First-principles data

At the transition-state theory on rev-vdW-DF2//r2SCAN+rVV10 level, MoOCl4 adsorbed on a full inhibitor layer of (dimethylamino)trimethylsilane (bound by SiMe3(NMe2) + H* → SiC3H9* + C2H7N; 2.8 per nm²), less one molecule per cell, on amorphous SiO2 with 4.1 OH per nm² (1.45 nm² cell) (remark: not checked against measurements; one patch of a glass that a learned potential made; the slab has a lower form; with estimated vibrations) shows a 250 °C rate constant for desorption as the intact molecule, as log10(k/s⁻¹) of 12.8.